{"formula": "LaInGeN2O2", "sg": "P3m1", "case": "on the lattice of LaYGeN2O2", "xc": "r2SCAN", "elastic tensor component C11 [GPa]": 81.48, "elastic tensor component C12 [GPa]": 100.4, "elastic tensor component C13 [GPa]": 67.50, "elastic tensor component C33 [GPa]": 196.6, "elastic tensor component C44 [GPa]": 2.06}
{"formula": "CuHfO3", "sg": "R-3", "xc": "MACE-MPA-0 (machine-learned potential)", "elastic tensor component C11 [GPa]": 198.6, "elastic tensor component C12 [GPa]": 200.6, "elastic tensor component C13 [GPa]": 96.15, "elastic tensor component C33 [GPa]": 203.2, "elastic tensor component C44 [GPa]": -71.99}
{"formula": "CaPt₂GeSi", "sg": "No. 129", "xc": "MACE-MPA-0 (machine-learned potential)", "elastic tensor component C11 [GPa]": 151.4, "elastic tensor component C12 [GPa]": 57.08, "elastic tensor component C13 [GPa]": 103.5, "elastic tensor component C33 [GPa]": 161.3, "elastic tensor component C44 [GPa]": 27.82}
{"formula": "PdCo₆Au₂In₃ intermetallic", "sg": "No. 156", "xc": "MACE-MPA-0 (machine-learned potential)", "remark": "doubtful: it relaxed to a cell whose proportions differ from the given one's by over 8%", "elastic tensor component C11 [GPa]": 128.9, "elastic tensor component C12 [GPa]": 162.0, "elastic tensor component C13 [GPa]": 89.63, "elastic tensor component C33 [GPa]": 86.96, "elastic tensor component C44 [GPa]": 19.40}
{"formula": "strontium gold arsenide SrAu₄As₄", "sg": "No. 87", "xc": "PET-MAD-S 1.6 (machine-learned potential)", "elastic tensor component C11 [GPa]": 103.7, "elastic tensor component C12 [GPa]": 45.92, "elastic tensor component C13 [GPa]": 44.90, "elastic tensor component C33 [GPa]": 136.7, "elastic tensor component C44 [GPa]": 13.00}
{"formula": "lanthanum copper arsenide LaCu₂As₂", "sg": "No. 164", "xc": "MACE-MPA-0 (machine-learned potential)", "elastic tensor component C11 [GPa]": 126.4, "elastic tensor component C12 [GPa]": 42.70, "elastic tensor component C13 [GPa]": 52.10, "elastic tensor component C33 [GPa]": 132.8, "elastic tensor component C44 [GPa]": -5.33}
{"formula": "Ti₂FeIr₂PdTl₂", "sg": "No. 115", "case": "keeping the Ti₂FeIr₂PdAl₂ lattice", "xc": "PET-OMat-S (machine-learned potential)", "elastic tensor component C11 [GPa]": 409.7, "elastic tensor component C12 [GPa]": 208.5, "elastic tensor component C13 [GPa]": 349.6, "elastic tensor component C33 [GPa]": 315.5, "elastic tensor component C44 [GPa]": 133.0}
{"formula": "lead zinc oxide Pb₂ZnO₃", "sg": "No. 164", "xc": "SevenNet-0+D3(BJ) (machine-learned potential)", "remark": "doubtful: the cell is unstable against strain in DFT", "elastic tensor component C11 [GPa]": 96.23, "elastic tensor component C12 [GPa]": 128.1, "elastic tensor component C13 [GPa]": 88.05, "elastic tensor component C33 [GPa]": 184.7, "elastic tensor component C44 [GPa]": 42.24}
{"formula": "vanadium tin oxide VSnO₂", "sg": "No. 166", "xc": "r2SCAN", "remark": "doubtful: the cell is unstable against strain in DFT", "elastic tensor component C11 [GPa]": 74.28, "elastic tensor component C12 [GPa]": 263.6, "elastic tensor component C13 [GPa]": 54.58, "elastic tensor component C33 [GPa]": 299.7, "elastic tensor component C44 [GPa]": 29.58}
{"formula": "V₂Cu₃ intermetallic", "sg": "No. 139", "xc": "MACE-MPA-0 (machine-learned potential)", "elastic tensor component C11 [GPa]": 222.4, "elastic tensor component C12 [GPa]": 61.05, "elastic tensor component C13 [GPa]": 109.2, "elastic tensor component C33 [GPa]": 167.1, "elastic tensor component C44 [GPa]": 96.13}
{"formula": "Cs2Li4MoO6", "sg": "P-3m1", "xc": "PBEsol", "remark": "doubtful: the cell is unstable against strain in DFT", "elastic tensor component C11 [GPa]": 111.7, "elastic tensor component C12 [GPa]": 57.72, "elastic tensor component C13 [GPa]": 22.03, "elastic tensor component C33 [GPa]": 129.6, "elastic tensor component C44 [GPa]": -40.44}
{"formula": "Ta₂Re intermetallic", "sg": "No. 139", "case": "keeping the Ta₂Cr lattice", "xc": "SevenNet-0 (machine-learned potential)", "remark": "doubtful: it relaxed to a cell whose proportions differ from the given one's by over 8%", "elastic tensor component C11 [GPa]": 325.2, "elastic tensor component C12 [GPa]": 281.6, "elastic tensor component C13 [GPa]": 275.6, "elastic tensor component C33 [GPa]": 238.5, "elastic tensor component C44 [GPa]": 60.64}
{"formula": "TiRhAgSn intermetallic", "sg": "No. 216", "xc": "PBEsol", "remark": "doubtful: the cell is unstable against strain in DFT", "elastic tensor component C11 [GPa]": 144.2, "elastic tensor component C12 [GPa]": 169.4, "elastic tensor component C44 [GPa]": 45.75}
{"formula": "Y3Co7Ni2", "sg": "R-3m", "xc": "r2SCAN", "remark": "doubtful", "elastic tensor component C11 [GPa]": 136.0, "elastic tensor component C12 [GPa]": 129.7, "elastic tensor component C13 [GPa]": 103.4, "elastic tensor component C33 [GPa]": 189.0, "elastic tensor component C44 [GPa]": -30.91}
{"formula": "VFe₃ intermetallic", "sg": "No. 139", "xc": "r2SCAN", "remark": "doubtful: the cell is unstable against strain in DFT", "elastic tensor component C11 [GPa]": 141.7, "elastic tensor component C12 [GPa]": 272.6, "elastic tensor component C13 [GPa]": 84.92, "elastic tensor component C33 [GPa]": 289.2, "elastic tensor component C44 [GPa]": 54.81}
{"formula": "HfMnRhNi", "sg": "F-43m", "xc": "PBEsol", "remark": "doubtful: the cell is unstable against strain in DFT", "elastic tensor component C11 [GPa]": 140.1, "elastic tensor component C12 [GPa]": 189.4, "elastic tensor component C44 [GPa]": 77.88}